Relaxed structures from a DFT study of V on B's site at the perfect screw dislocation in BN (F-43m)

They can include metastable forms and reference structures, such as a clean host or a free molecule. Learned potentials proposed many of the starting structures, and made any amorphous part.

The defect in the dipole's cell (B287N288V, charge -1, net moment 1 μB), relaxed in r2SCAN:
576
Lattice="13.5706 -12.5353 1.2763 13.1723 12.5353 -1.2763 0 0 10.2107" pbc="T T T"
N 7.889 5.99 -0.601
B 9.384 6.492 -0.472
N 10.881 3.882 -0.352
N 16.787 6.03 -0.361
B 18.267 6.56 -0.436
N 9.39 8.034 -0.443
N 15.317 3.93 -0.278
B 12.358 4.416 -0.31
B 16.791 4.467 -0.334
N 12.352 5.979 -0.332
B 13.826 6.517 -0.309
N 13.82 8.081 -0.282
B 10.865 8.571 -0.33
B 15.289 8.62 -0.277
N 13.869 1.822 -0.16
B 15.329 2.364 -0.197
N 10.867 10.128 -0.239
N 15.271 10.188 -0.197
B 12.318 10.677 -0.161
B 9.503 0.194 0.007
B 25.112 0.227 0.018
B 2.744 0.285 0.024
B 13.904 0.252 -0.023
N 11.042 -2.4 0.249
N 8.15 -0.384 0.242
V 20.445 0.039 0.209
B 7.047 0.389 0.243
N 2.71 1.852 0.168
B 4.159 2.4 0.251
N 4.161 3.954 0.34
B 19.959 -3.889 0.511
N 19.963 -2.318 0.481
B 8.082 -1.858 0.478
N 7.13 1.865 0.507
B 22.008 2.339 0.497
N 22.028 3.916 0.513
B 5.639 4.478 0.457
B 7.134 6.533 0.605
N 20.533 1.95 0.705
B 6.576 -3.896 0.764
N 6.572 -2.333 0.813
B 8.65 2.331 0.793
N 8.642 3.891 0.765
B 19.016 4.478 0.809
N 19.013 6.036 0.793
N 5.089 -4.414 0.863
B 21.568 -1.921 0.87
N 17.532 3.954 0.928
B 10.133 4.406 0.868
N 10.129 5.962 0.85
B 11.609 6.494 0.925
B 16.044 6.542 0.94
B 17.538 2.392 1.015
N 13.103 3.903 0.997
B 14.575 4.441 0.99
N 14.569 6.006 0.965
N 11.608 8.053 0.956
N 16.036 8.108 0.965
B 13.075 8.594 1.008
B 3.554 -1.806 1.084
N 11.658 1.796 1.077
N 16.072 1.849 1.101
B 13.119 2.336 1.077
N 13.065 10.158 1.091
B 14.517 10.704 1.125
N 21.723 -0.488 1.172
B 16.092 0.28 1.249
N 10.285 -0.32 1.339
N 14.651 -0.266 1.293
N 18.916 -0.28 1.307
N 25.868 -0.291 1.254
N 3.501 -0.233 1.254
B 11.711 0.223 1.262
B 22.97 0.192 1.339
B 0.555 0.255 1.298
B 4.923 0.325 1.333
B 14.696 -1.834 1.426
N 11.871 -10.735 1.477
B 13.321 -10.195 1.476
B 13.26 -3.939 1.546
N 13.242 -2.376 1.464
N 17.657 -2.359 1.541
B 10.294 -1.879 1.523
N 4.907 1.88 1.525
N 13.304 -8.629 1.555
B 14.769 -8.091 1.56
N 14.761 -6.53 1.585
B 11.798 -6.033 1.632
B 16.233 -5.993 1.608
N 11.793 -4.474 1.602
N 16.222 -4.438 1.583
B 17.696 -3.905 1.625
B 19.108 -1.788 1.566
N 22.815 1.778 1.613
B 10.328 -8.117 1.69
N 10.324 -6.556 1.707
N 8.834 -2.417 1.699
B 6.366 2.412 1.708
N 19.214 -6.509 1.756
B 8.827 -3.949 1.772
N 6.389 3.945 1.783
B 7.33 -5.996 1.948
N 20.711 -4.453 1.878
B 21.257 4.435 1.873
N 7.33 -4.439 1.956
N 19.764 3.939 2.033
B 7.887 4.437 1.954
N 7.889 5.988 1.953
B 22.221 -3.984 2.08
B 19.773 2.363 2.059
B 9.385 6.487 2.085
B 18.269 6.553 2.115
N 9.391 8.025 2.115
B 4.339 -3.896 2.199
N 22.248 -2.474 2.171
B 5.787 -1.793 2.248
N 9.425 1.777 2.227
N 10.88 3.882 2.201
B 12.357 4.416 2.243
B 16.793 4.464 2.218
N 12.352 5.979 2.221
N 16.787 6.028 2.192
B 13.826 6.517 2.244
B 10.865 8.567 2.227
N 4.32 -2.324 2.28
B 23.703 -1.893 2.333
N 18.281 1.865 2.283
B 10.895 2.314 2.28
N 15.318 3.929 2.275
N 13.82 8.081 2.272
B 15.288 8.62 2.276
N 10.869 10.121 2.319
N 13.869 1.821 2.393
B 15.331 2.362 2.357
N 15.271 10.188 2.356
B 12.318 10.674 2.396
N 1.309 -0.263 2.534
N 23.724 -0.328 2.532
N 5.697 -0.204 2.533
B 13.905 0.251 2.532
B 18.27 0.303 2.48
N 12.464 -0.293 2.579
N 16.829 -0.244 2.578
B 9.503 0.193 2.56
B 25.121 0.223 2.589
B 2.744 0.285 2.579
N 14.08 -10.711 2.711
B 15.53 -10.167 2.745
N 15.446 -2.355 2.746
B 12.494 -1.859 2.718
B 16.904 -1.812 2.737
N 2.71 1.852 2.722
B 11.098 -10.216 2.833
N 15.518 -8.604 2.826
N 14.005 -4.455 2.834
B 15.474 -3.917 2.826
N 11.041 -2.401 2.802
N 8.149 -0.385 2.795
B 7.047 0.389 2.796
B 4.159 2.4 2.804
N 11.083 -8.646 2.908
B 12.551 -8.115 2.865
B 16.985 -8.064 2.88
N 12.544 -6.551 2.887
N 16.982 -6.509 2.908
B 14.015 -6.016 2.861
B 11.046 -3.958 2.89
N 4.16 3.953 2.893
B 9.572 -6.035 3.03
B 18.463 -5.98 2.984
N 9.572 -4.484 3.006
N 18.457 -4.426 2.962
N 19.949 -2.353 3.02
B 8.082 -1.859 3.031
B 22.021 2.312 3.036
B 5.638 4.477 3.011
B 19.949 -3.9 3.064
N 7.129 1.865 3.06
N 22.013 3.888 3.065
N 8.084 -6.537 3.156
B 7.134 6.533 3.159
B 6.576 -3.899 3.316
N 20.512 1.843 3.299
B 8.65 2.33 3.346
N 8.642 3.891 3.319
N 19.015 6.025 3.341
N 5.089 -4.417 3.415
N 6.572 -2.334 3.365
B 21.465 -1.875 3.367
B 10.133 4.406 3.422
B 19.019 4.46 3.355
N 10.129 5.962 3.405
N 13.103 3.903 3.549
N 17.535 3.946 3.478
B 14.575 4.44 3.542
N 14.569 6.005 3.517
B 11.609 6.494 3.479
B 16.044 6.541 3.491
N 11.607 8.051 3.51
N 16.037 8.107 3.517
B 3.554 -1.806 3.637
N 21.536 -0.404 3.592
B 20.421 0.37 3.552
N 11.657 1.795 3.63
B 13.119 2.336 3.629
B 17.543 2.383 3.562
B 13.075 8.593 3.562
N 13.064 10.157 3.645
N 16.074 1.847 3.652
B 14.516 10.703 3.678
N 14.65 -0.266 3.847
N 25.87 -0.294 3.816
N 3.5 -0.233 3.808
N 19.065 -0.221 3.83
B 11.71 0.222 3.815
B 22.883 0.187 3.847
B 16.094 0.277 3.8
N 10.284 -0.32 3.892
B 0.555 0.254 3.856
B 4.922 0.325 3.886
N 11.873 -10.737 4.033
B 13.322 -10.195 4.031
N 13.241 -2.377 4.017
B 14.694 -1.834 3.978
N 13.304 -8.629 4.109
B 14.769 -8.091 4.113
N 14.762 -6.529 4.138
N 16.226 -4.431 4.136
B 13.258 -3.94 4.099
N 17.679 -2.332 4.091
B 10.293 -1.88 4.075
B 19.156 -1.791 4.117
N 4.907 1.881 4.078
B 10.323 -8.13 4.242
B 11.796 -6.038 4.184
B 16.235 -5.991 4.161
N 11.791 -4.477 4.155
B 17.705 -3.896 4.175
N 22.803 1.767 4.16
N 10.319 -6.565 4.26
N 19.213 -6.51 4.31
B 8.826 -3.952 4.324
N 8.833 -2.419 4.252
B 6.366 2.412 4.261
N 6.389 3.946 4.336
N 20.707 -4.454 4.43
B 21.254 4.43 4.426
B 7.33 -6.003 4.498
N 7.33 -4.443 4.507
B 7.887 4.438 4.507
N 7.888 5.99 4.505
B 22.209 -3.963 4.619
N 19.762 3.939 4.587
B 9.381 6.495 4.634
B 4.34 -3.897 4.75
N 22.221 -2.44 4.689
B 19.748 2.382 4.672
N 16.787 6.027 4.742
B 18.268 6.554 4.663
N 9.384 8.041 4.661
N 4.32 -2.325 4.832
B 5.787 -1.793 4.8
N 9.425 1.777 4.78
N 18.278 1.867 4.843
B 10.895 2.314 4.833
N 10.88 3.882 4.754
N 15.318 3.929 4.826
B 12.357 4.416 4.796
B 16.792 4.463 4.767
N 12.352 5.979 4.774
B 13.826 6.517 4.796
N 13.821 8.08 4.824
B 10.86 8.573 4.776
B 15.289 8.62 4.828
B 23.677 -1.887 4.872
N 13.869 1.821 4.944
B 15.331 2.363 4.906
N 10.857 10.128 4.866
N 15.272 10.187 4.908
B 12.309 10.675 4.945
B 18.301 0.299 5.038
N 1.308 -0.263 5.089
N 12.463 -0.293 5.131
N 23.672 -0.331 5.058
N 5.697 -0.204 5.086
N 16.848 -0.241 5.111
B 9.503 0.193 5.113
B 25.092 0.22 5.13
B 2.744 0.285 5.132
B 13.903 0.251 5.082
N 14.08 -10.712 5.265
B 15.53 -10.167 5.298
N 15.45 -2.352 5.295
B 12.493 -1.859 5.27
B 16.907 -1.807 5.282
N 8.149 -0.385 5.347
B 7.047 0.389 5.349
N 2.71 1.852 5.275
B 11.09 -10.225 5.385
N 15.517 -8.604 5.379
B 12.548 -8.118 5.417
B 16.985 -8.064 5.433
N 12.542 -6.553 5.439
B 14.015 -6.017 5.414
N 14.006 -4.454 5.386
B 11.046 -3.959 5.442
B 15.475 -3.915 5.377
N 11.04 -2.402 5.355
B 4.159 2.4 5.357
N 4.161 3.954 5.446
N 11.077 -8.652 5.461
N 16.982 -6.508 5.461
B 18.463 -5.979 5.536
N 18.457 -4.423 5.514
B 9.571 -6.038 5.582
N 9.572 -4.485 5.558
B 19.947 -3.898 5.614
N 19.94 -2.344 5.558
B 8.082 -1.859 5.583
N 7.13 1.865 5.612
B 21.993 2.322 5.612
N 22.01 3.896 5.62
B 5.639 4.478 5.563
N 8.083 -6.541 5.707
B 7.134 6.536 5.711
B 6.576 -3.899 5.867
N 6.572 -2.334 5.917
B 21.453 -1.855 5.886
N 20.492 1.876 5.896
B 8.65 2.331 5.899
N 8.642 3.892 5.871
B 19.011 4.484 5.906
N 19.012 6.037 5.889
N 5.09 -4.417 5.965
N 17.531 3.953 6.029
B 10.133 4.408 5.973
N 10.128 5.965 5.955
B 11.608 6.496 6.03
B 16.044 6.542 6.042
N 21.529 -0.411 6.117
B 17.536 2.392 6.116
N 13.103 3.903 6.102
B 14.575 4.441 6.094
N 14.569 6.006 6.07
N 11.607 8.054 6.06
N 16.037 8.107 6.068
B 13.075 8.595 6.113
B 3.555 -1.806 6.188
N 11.657 1.796 6.182
N 16.072 1.849 6.202
B 13.118 2.336 6.181
N 13.063 10.158 6.194
B 14.516 10.704 6.228
B 16.097 0.281 6.341
N 10.284 -0.32 6.444
N 14.653 -0.265 6.394
N 25.851 -0.294 6.362
N 3.501 -0.233 6.36
N 18.997 -0.235 6.361
B 11.71 0.222 6.367
B 22.86 0.175 6.389
B 0.547 0.254 6.405
B 4.923 0.325 6.438
B 20.4 0.377 6.438
B 14.695 -1.832 6.527
N 11.862 -10.742 6.585
B 13.317 -10.198 6.582
N 13.242 -2.376 6.569
N 17.669 -2.336 6.641
B 10.293 -1.88 6.628
B 19.125 -1.783 6.639
N 4.907 1.881 6.631
N 13.301 -8.631 6.661
B 14.768 -8.092 6.665
N 14.761 -6.529 6.691
B 11.796 -6.037 6.737
B 16.235 -5.991 6.714
N 11.792 -4.476 6.707
N 16.225 -4.432 6.689
B 13.259 -3.939 6.651
B 17.701 -3.898 6.727
N 22.796 1.776 6.715
B 10.322 -8.128 6.795
N 10.319 -6.563 6.813
N 8.834 -2.418 6.804
B 6.367 2.412 6.814
N 19.213 -6.508 6.862
B 8.827 -3.95 6.876
N 6.389 3.946 6.888
B 7.33 -5.998 7.048
N 20.707 -4.448 6.981
B 21.255 4.453 6.979
N 7.33 -4.44 7.059
N 19.751 3.987 7.136
B 7.887 4.439 7.059
N 7.889 5.992 7.057
B 22.207 -3.956 7.17
N 22.219 -2.43 7.248
B 19.753 2.461 7.194
B 9.383 6.495 7.185
B 18.266 6.561 7.217
N 9.388 8.038 7.211
B 4.34 -3.896 7.301
N 9.426 1.778 7.332
N 10.881 3.883 7.306
B 12.358 4.417 7.348
B 16.79 4.467 7.321
N 12.352 5.98 7.326
N 16.786 6.03 7.295
B 13.826 6.517 7.348
B 10.863 8.573 7.326
N 4.321 -2.324 7.384
B 23.674 -1.883 7.424
B 5.788 -1.793 7.352
N 18.273 1.886 7.391
B 10.896 2.314 7.385
N 15.317 3.93 7.378
N 13.82 8.081 7.376
B 15.289 8.62 7.38
N 10.866 10.129 7.415
N 13.868 1.822 7.496
B 15.329 2.364 7.459
N 15.271 10.188 7.46
B 12.315 10.677 7.494
N 1.307 -0.263 7.637
N 23.66 -0.324 7.617
N 5.697 -0.203 7.638
B 13.903 0.252 7.632
B 18.257 0.318 7.564
N 12.463 -0.292 7.682
N 16.83 -0.235 7.664
B 9.503 0.194 7.665
B 25.088 0.223 7.681
B 2.744 0.285 7.682
N 14.076 -10.713 7.816
B 15.528 -10.168 7.85
N 15.448 -2.351 7.848
B 12.494 -1.858 7.822
B 16.899 -1.804 7.831
N 2.71 1.852 7.826
B 11.087 -10.225 7.936
N 15.517 -8.604 7.931
N 14.007 -4.454 7.939
B 15.475 -3.915 7.93
N 11.041 -2.4 7.907
N 8.15 -0.384 7.9
B 7.047 0.389 7.901
B 4.159 2.4 7.909
N 11.077 -8.649 8.012
B 12.549 -8.117 7.969
B 16.985 -8.064 7.985
N 12.543 -6.552 7.992
N 16.983 -6.507 8.013
B 14.015 -6.016 7.966
B 11.047 -3.956 7.994
N 4.161 3.954 7.998
B 9.573 -6.031 8.134
B 18.464 -5.978 8.089
N 9.573 -4.481 8.11
N 18.459 -4.42 8.067
N 19.947 -2.339 8.112
B 8.082 -1.858 8.136
B 22.02 2.361 8.15
B 5.639 4.478 8.116
B 19.949 -3.895 8.166
N 7.13 1.866 8.165
N 22.021 3.919 8.171
N 8.085 -6.528 8.259
B 20.445 0.46 8.252
B 7.135 6.537 8.264
B 6.576 -3.897 8.42
N 20.511 1.969 8.402
N 8.642 3.892 8.423
N 19.01 6.047 8.447
N 5.089 -4.413 8.518
N 6.573 -2.333 8.469
B 21.465 -1.864 8.454
B 8.65 2.331 8.451
B 10.133 4.408 8.525
B 19.008 4.499 8.464
N 10.129 5.964 8.507
N 17.53 3.959 8.583
B 14.575 4.441 8.648
N 14.569 6.006 8.623
B 11.609 6.496 8.582
B 16.044 6.543 8.597
N 11.608 8.054 8.613
N 16.037 8.108 8.622
B 3.554 -1.806 8.741
N 11.658 1.796 8.735
B 13.119 2.336 8.734
B 17.534 2.397 8.669
N 13.103 3.903 8.655
B 13.075 8.595 8.665
N 13.065 10.159 8.746
N 21.513 -0.381 8.781
N 16.069 1.852 8.755
B 14.516 10.704 8.781
N 14.646 -0.264 8.946
N 25.862 -0.292 8.908
N 3.501 -0.233 8.911
N 19.019 -0.201 8.886
B 11.711 0.223 8.919
B 16.083 0.283 8.895
N 10.285 -0.319 8.997
B 22.894 0.201 8.968
B 0.552 0.255 8.953
B 4.923 0.325 8.99
N 11.863 -10.739 9.135
B 13.317 -10.197 9.134
N 13.242 -2.376 9.122
B 14.694 -1.832 9.081
N 13.302 -8.63 9.213
B 14.768 -8.091 9.217
N 14.763 -6.528 9.243
N 16.228 -4.429 9.242
B 13.26 -3.939 9.204
N 17.672 -2.328 9.192
B 10.294 -1.879 9.18
B 19.112 -1.771 9.16
N 4.907 1.881 9.183
B 10.328 -8.116 9.347
B 11.798 -6.033 9.289
B 16.236 -5.991 9.266
N 11.793 -4.474 9.26
B 17.706 -3.896 9.281
N 22.807 1.785 9.262
N 10.323 -6.556 9.365
N 19.215 -6.507 9.415
B 8.828 -3.948 9.429
N 8.834 -2.416 9.357
B 6.366 2.412 9.366
N 6.389 3.946 9.441
N 20.711 -4.444 9.534
B 21.258 4.456 9.536
B 7.33 -5.991 9.604
N 7.331 -4.436 9.612
B 7.887 4.438 9.611
B 22.218 -3.964 9.72
B 19.773 2.451 9.748
N 19.752 3.989 9.685
N 22.239 -2.444 9.801
B 4.339 -3.895 9.856
N 4.32 -2.324 9.937
B 5.787 -1.792 9.905
N 9.426 1.778 9.885
N 18.27 1.886 9.946
B 10.896 2.314 9.938
B 23.697 -1.884 9.972
B 18.227 0.326 10.142
N 1.309 -0.262 10.189
N 12.464 -0.292 10.237
N 23.703 -0.318 10.158
N 5.697 -0.203 10.191
N 16.818 -0.238 10.21
N 14.079 -10.712 10.367
B 15.529 -10.167 10.402
N 15.448 -2.353 10.401
B 12.494 -1.858 10.376
B 16.901 -1.812 10.394
B 11.095 -10.217 10.488
N 15.518 -8.604 10.483
B 12.551 -8.115 10.522
B 16.985 -8.063 10.538
N 12.545 -6.55 10.544
B 14.015 -6.016 10.519
N 14.006 -4.454 10.491
B 11.048 -3.955 10.548
B 15.474 -3.917 10.484
N 11.081 -8.644 10.565
N 16.984 -6.506 10.566
B 18.467 -5.977 10.641
N 18.463 -4.416 10.619
B 9.575 -6.028 10.688
N 9.574 -4.48 10.663
N 8.086 -6.525 10.813
